Calculated properties

TMS-functionalized amorphous SiO2 with 2.1 O-TMS groups/nm² and 2.1 OH groups/nm², etch step (*O)3Si(OSi(CH3)3) + H2O(g) → (*O)2Si(OH)(OSi(CH3)3) + *OH (H2O breaking the Si-O back bond), scission of the 1.65 Å bond at the Si with starting Si-O bonds of 1.59, 1.61, 1.65 and 1.65 Å, in-plane cell area 1.45 nm² by transition-state theory on RPBE//r2SCAN+rVV10 (remark: r2SCAN+rVV10 missed its lab check on barriers; one patch of a glass that a learned potential made; one site of one small amorphous model) => log10 of the forward rate per vacant site (s⁻¹) from the gas at a reactant partial pressure of 1 Torr and 25 °C -14.6, log10 of the forward rate per vacant site (s⁻¹) from the gas at a reactant partial pressure of 1 Torr and 250 °C -7.7, log10 of the forward rate per vacant site (s⁻¹) from the gas at a reactant partial pressure of 1 Torr and 600 °C -4.0